Simulation summary

Q: What does r2SCAN+rVV10 give for Mo(i) in 1T-HfS2 (P-3m1) (remark: this charge state isn't settled)?
A: The minimum Mo–S interatomic distance in charge state +3 is 2.50 Å, the minimum Mo–S interatomic distance in charge state +2 is 2.52 Å and the minimum Mo–S interatomic distance in charge state 0 is 2.52 Å.